crystal, case, method, closest N(ads)–Mo(surf) contact [Å], N–H bond distance in the adsorbate [Å]
Br-precovered Mo(321) (6.3 Br per nm²) with adsorbed NH2, lateral cell area: 1.11 nm², rev-vdW-DF2, 2.09, 1.03